DFT-r2SCAN predicts that an O atom (bonded to 4 Ga; to 3 Ga without the defect; 2.36 Å from the defect) at interstitial H (charge -1; as H on metal; nearest metals Ga at 1.7 Å, Ga at 1.8 Å, Ga at 2.6 Å, Ga at 2.9 Å and Ga at 3.2 Å) in amorphous Ga2O3 (remark: not checked against measurements; a learned potential made the glass; usually not the lowest form at this charge; without the cell's charged background, about 0.2 eV higher per unit of positive charge; with the core hole its sign may differ) has an initial-state O 1s binding-energy shift (relative to its element's mean in the defect-free film) of -0.79 eV and an initial-state O 1s binding-energy shift (relative to the same atom without the defect) of -0.66 eV.